Compound; Symmetry; Method; Result
Ba2 Cd1 O6 Se1; Fm-3m, cubic; GGA-PBEsol; "shear modulus (Hill average) 64.51 GPa; Young's modulus (Hill average) 165.6 GPa; elastic constant C11 210.3 GPa; elastic constant C12 86.52 GPa; elastic constant C44 66.30 GPa; Poisson's ratio (Hill average) 0.284"
MgZrPd2; P4/mmm; PET-MAD-S 1.6 (machine-learned potential); "shear modulus (Hill average) 24.93 GPa; Young's modulus (Hill average) 68.12 GPa; energy relative to the Fm-3m structure -0.67 meV/atom; Poisson's ratio (Hill average) 0.366"
Ir1 Mo1 Sc1 Ta1; F-43m, cubic; PET-OMat-S (machine-learned potential); "shear modulus (Hill average) 81.71 GPa; Young's modulus (Hill average) 215.2 GPa; elastic constant C11 332.5 GPa; elastic constant C12 127.2 GPa; elastic constant C44 70.10 GPa; Poisson's ratio (Hill average) 0.317"
YAg2Al2; I4/mmm; PET-MAD-S 1.6 (machine-learned potential); "shear modulus (Hill average) 22.09 GPa; Young's modulus (Hill average) 61.24 GPa; elastic constant C11 95.06 GPa; elastic constant C12 86.67 GPa; elastic constant C13 82.37 GPa; elastic constant C33 115.5 GPa"